DFT results

## Sc2NCl2 [P-3m1]
vdW-DF3-opt2 results
ρ: 3.44 g/cm³
energy above the convex hull of competing phases: -50 meV/atom
Fermi-level density of states: 0.28 per eV per atom

## MgIn2S4 [Fd-3m]
HSE06 with spin-orbit coupling where it matters, over all directions results
effective mass of electrons: 0.39 mₑ

## Ca3Mg2Ni13 [R-3m], (10-17) surface
r2SCAN+rVV10 results
surface energy σ: 1.79 J m⁻²

## orthorhombic RbTiTaO5 [Pnma]
DFT-HSE06 results
atomic volume: 14.7 Å^3/atom